Within optB86b-vdW+U, BeZnSeTe (P3m1) ((0001)-plane biaxial strain: -1.5%, cell clamped out of plane) is found to have an energy relative to the unstrained cell of 4.774 meV/atom and a mean in-plane stress, positive in tension of -2.319 GPa.
Si$_{2}$GeSn (P$\bar{4}$m2) ((001) in-plane biaxial strain of -1.5%) was studied in r2SCAN, where its energy relative to the unstrained cell equals 4.772 meV/atom and its mean in-plane stress, positive in tension equals -2.100 GPa.
Within r2SCAN, B2NAs (P-4m2) (+2% biaxial strain in the (001) plane, other dimensions held) is found to have an energy relative to the unstrained cell of 10.99 meV/atom and a mean in-plane stress, positive in tension of 9.114 GPa.
ScInN$_{2}$ (P4/mmm) ((001) in-plane biaxial strain of -1%) was studied in r2SCAN, where its energy relative to the unstrained cell equals 3.069 meV/atom and its mean in-plane stress, positive in tension equals -3.906 GPa.
Within PET-MAD-S 1.6 (machine-learned potential), Al$_{2}$PAs (P$\bar{4}$m2) ((001)-plane biaxial strain: +4.5%, cell clamped out of plane) is found to have an energy relative to the unstrained cell of 41.64 meV/atom and a mean in-plane stress, positive in tension of 6.312 GPa.
Within MACE-MPA-0 (machine-learned potential), ZnTe (F-43m) (-1% biaxial strain in the (110) plane) is found to have an energy relative to the unstrained cell of 1.612 meV/atom and a mean in-plane stress, positive in tension of -0.870 GPa.
Within PET-OMAD-S (machine-learned potential), layered LiCoO₂ (-0.75% biaxial strain in the (0001) plane) is found to have an energy relative to the unstrained cell of 1.278 meV/atom and a mean in-plane stress, positive in tension of -3.508 GPa.
B$_{2}$NP (P3m1) (+1.8% shear deformation between [11$\bar{2}$0] and [1$\bar{1}$00]) was studied in PET-OMAD-S (machine-learned potential), where its energy relative to the unstrained cell equals 1.341 meV/atom and its shear stress equals 2.661 GPa.
Within LDA, rock-salt MgSe (Fm-3m) (+1.8% shear strain between [110] and [001]) is found to have an energy relative to the unstrained cell of 0.906 meV/atom and a shear stress of 0.823 GPa.
Zn$_{2}$STe (P$\bar{4}$m2) ((001) in-plane biaxial strain of +3.6%) was studied in Stillinger-Weber (force field), where its energy relative to the unstrained cell equals 21.60 meV/atom and its mean in-plane stress, positive in tension equals 3.662 GPa.
Within r2SCAN, CuAu-ordered Ga2PAs (P-4m2) (+0.75% biaxial strain in the (001) plane) is found to have an energy relative to the unstrained cell of 1.025 meV/atom and a mean in-plane stress, positive in tension of 1.007 GPa.
Within Stillinger-Weber (force field), sphalerite-type CdSe ((111) in-plane biaxial strain of +2.4%) is found to have an energy relative to the unstrained cell of 10.85 meV/atom and a mean in-plane stress, positive in tension of 2.538 GPa.